DFT results

formula  space group  case  theory  remark  result
Ga1 In4 P3 Sb2  R3m  at 8 GPa  SOGGA11  without LO-TO splitting  highest phonon wavenumber at q = 0 (without LO–TO splitting) 349 cm-1
Ag1 In1 O4 Zn2  I-42m  -  HSE  -  calculated band-gap energy 1.18 eV
In3 Ir2 Mg3 Rh1  P-62m  -  GGA-PBEsol  without LO-TO splitting  highest phonon wavenumber at q = 0 (without LO–TO splitting) 306 cm-1
Al1 Be1 In1 Se4  I-4  -  HSE  -  calculated lowest direct band-gap energy E_dir 2.631 eV